compound, space group, method, shear modulus [GPa], Young's modulus [GPa]
tetragonal CrMnNbO6, "P42nm, No. 102", r²SCAN+U, 115, 295
tetragonal O4OsSc, "I41md, No. 109", r2SCAN, 87, 231
orthorhombic divanadium phosphide, "Amm2, No. 38", r2SCAN, 99, 259
Ba2Sm2Mn4O11, Ibam, r2SCAN, 83, 207
BaAl2Si2, Cmcm, r2SCAN, 34.6, 87
Y3Cu4, Immm, r2SCAN, 15, 43
hexagonal manganese monogermanide, "P63/mmc, No. 194", r2SCAN, 40, 105
cubic Fe5Mn, "F-43m, No. 216", r2SCAN, 86, 224
TiNbMn2Ge2, P-62m, r2SCAN, 81, 201
tetragonal CdHg4Pd4Te, "P-4m2, No. 115", r²SCAN+rVV10, 17, 49
Li5Fe3O8, C222, r²SCAN+U, 85, 210
Fe2P-type GePt2, -, r2SCAN, 33, 94
cubic HgPbPd2, "Fm-3m, No. 225", r²SCAN+rVV10, 22, 62
rhombohedral CaCu3MnO12Tc3, "R-3, No. 148", r²SCAN+U, 97, 252
Y2Fe, Pnma, r2SCAN, 25, 64
cubic GaTi2V, "Fm-3m, No. 225", r2SCAN, 58, 151
hexagonal NaPRa, "P63/mmc, No. 194", r2SCAN, 23, 57
cubic Co2InSc, "Fm-3m, No. 225", r2SCAN, 76, 182
orthorhombic barium tetraborate, "Pmn21, No. 31", r2SCAN, 128.8, 308
tetragonal Al8Mn4Nb, "I4/mmm, No. 139", PBEsol, 98, 243
Cs2TlGaO4, I-4, r²SCAN+rVV10, 20, 54
orthorhombic MgO6Ru2, "Pbcn, No. 60", r²SCAN+rVV10, 89, 227
cubic Fe3Pt, "Pm-3n, No. 223", r2SCAN, 90, 234
hexagonal MoRu7, "P-6m2, No. 187", r2SCAN, 196, 490
VPd5Te2, I4/mmm, PBEsol, 50, 123
LiCa2Mn2P3, P63/mmc, r2SCAN, 46, 111
rhombohedral strontium fluorotitanate, "R-3, No. 148", r2SCAN, 9, 14
trigonal GeIr4Mn, "P-3m1, No. 164", r2SCAN, 149, 377
cubic Al2CMn3, "P4132, No. 213", PBEsol, 108, 275
hexagonal Co2PdPt, "P-6m2, No. 187", r2SCAN, 81, 216
orthorhombic thorium(IV) selenide, "Pnma, No. 62", r²SCAN+rVV10, 33, 87
rhombohedral Au4BaBiCs3Sr, "R3m, No. 160", r²SCAN+rVV10, 13, 32